Calculated properties

Task: estimate the r2SCAN meta-GGA result for Nb₃WMo₆(010) surface (space group P2₁/m, #11) (6.7 Å thick film).
Answer: average DOS within approximately ±0.2 eV of the Fermi level 0.958 states/eV per atom

Q: What does HSE06+D3 give for a sheet of In₂Te₅ (space group C2/m, #12) (1 ML)?
A: The EA is 3.63 eV.

Task: estimate the r2SCAN meta-GGA result for Pt₄NiPd₃Au₄Ga₄ (space group I4mm, #107).
Answer: cell volume per atom 15.1 Å³ per atom

Q: What does HSE06 hybrid DFT give for Si-site Mg in B27 TiSi (6.25% Mg-doped)?
A: The average DOS within approximately ±0.4 eV of the Fermi level is 0.343 states/eV per atom.

Task: estimate the DFT (PBEsol) result for Ti₈AlSb₂(110) surface (space group C2/m, #12) (11.8 Å thick film).
Answer: mean nearest-neighbor separation 2.693 Å, extent of the slab's atomic coordinates along the surface normal 10.82 Å and shortest interatomic distance 2.537 Å

Q: What does r²SCAN+SOC give for neutral antisite P on the Sb sublattice (next to 3 Al and 1 Ga) in GaAl₂PSb₂ (space group P3m1, #156) (vs. pure elements, 54 atoms/cell) (remark: doubtful: it includes the strain energy of another functional's geometry)?
A: The energy of formation is -0.78 eV.

Q: What does r2SCAN meta-GGA give for AgCu₈(101̄1) surface (space group R3̄, #148) (15.1 Å thick film)?
A: The work function φ is 4.35 eV.

Q: What does HSE06 hybrid DFT give for MgCu₅Ga₂ (space group P4/mmm, #123)?
A: The average DOS within approximately ±0.4 eV of the Fermi level is 0.208 states/eV per atom.